Q: What does r²SCAN give for Al2Ba4O11Zr2 [P63/mmc, #194]?
A: The magnetic moment is 0.00 μB per atom.